Calculated properties

Compound; Space group; Case; Method; Remark; Result
tetragonal tungsten(VI) oxide; #129; -; LDA; without LO-TO splitting; highest Γ-point phonon frequency 1062 cm-1
In2BiSbTe6; #160; +2% biaxial strain in the (001) plane; PBE+D3(BJ); -; "E_strain 4.308 meV per atom; mean in-plane stress σ∥ (positive = tensile) 1.076 GPa"
NbZn; P4/mmm; -; PBEsol; -; volume per atom 15.5 Å³ per atom
Zr2LaNaO6; #121; -; MACE-MPA-0+D3(BJ) (machine-learned potential); -; volume per atom 13.7 Å³ per atom
LiSbSe2; Cm; -; B3LYP; -; computed band-gap energy 0.74 eV
AlGaZnO4; #74; -2.4% biaxial strain in the (001) plane; PBEsol; -; computed band-gap energy 3.25 eV
InY2N3; #164; on the lattice of Sc2InN3; PBEsol; -; "elastic tensor component C33 481.9 GPa; elastic tensor component C44 166.4 GPa; Poisson's ratio (Hill) 0.301; aggregate compressional wave velocity VP 8.220 km s⁻¹; aggregate shear-wave velocity VS 4.385 km s⁻¹; Debye characteristic temperature from elastic data 644.1 K"
PtLaSb; #216; -; PBEsol; -; volume per atom 25.8 Å³ per atom